Sc-Ru-Al compound Sc5RuAl4 [P4/mmm, no. 123], (110) face, 4.7 Å film by r2SCAN → surface energy σ 1.50 J/m2
strontium silver bismuth antimonide (Sr2Ag4BiSb3) [P-4m2, no. 115], Ge atom occupying a Sb lattice site (GeSb) (4-fold site), 1 in 12 by r2SCAN+SOC (remark: doubtful: it includes the strain energy of another functional's geometry) → ΔE_sub 0.33 eV
gallium aluminum nitride (GaAl2N3) [I-4m2, no. 119], (100) face, 4.7 Å film by r2SCAN → surface energy σ 2.44 J/m2
Ti3NbGe5Si3 [P2], Bi substituting for Ge (next to 4 Ge, 1 Nb, 5 Si and 4 Ti), 1 in 15 by r2SCAN → ΔE_sub 1.89 eV